Task: estimate the PBEsol+U result for Ba2O6SnZr [P4/mmm, No. 123] (remark: doubtful).
Answer: harmonic average of the effective mass of holes over crystal directions 1.324 mₑ